Calculated properties

According to RPBE on r2SCAN geometries, Zn dissolved in TaN in P-62m, no. 189 (rich limits from the elemental reference phases or the onset of spontaneous vacancy formation, neglecting secondary compound phases) (remark: the same calculation in r2SCAN missed its lab check; may not be converged with the cell's size; this route is in doubt) has an equilibrium activation energy of diffusion by Ta vacancies, from its most stable site (Ta-rich) of 5.98 eV and an equilibrium activation energy of diffusion by Ta vacancies, from its most stable site (N-rich) of 4.02 eV.